Simulation summary

Calculations on the gas-phase reaction La(NMe2)3 + NH3 → La(NH2)(NMe2)2 + HNMe2 with ωB97M-V//PBE0-D3(BJ) in PySCF (remark: not checked against measurements; the saddle lies below the separated products; the reactants first form a complex; the barrier from the reactants' complex may be much higher) yield a single-step enthalpy of the transition state relative to separated reactants at 298 K of -42.7 kJ mol⁻¹.
With PW6B95-D3(BJ)//ωB97X-D3(BJ), we obtain for the ligand redistribution BBr$_3$(g) + SiH$_3$N(CH$_3$)$_2$(g) → BBr$_2$N(CH$_3$)$_2$(g) + SiH$_3$Br(g) (remark: not checked against measurements) an activation enthalpy at 298 K relative to the separated reactants on the singlet surface of -37.3 kJ mol⁻¹.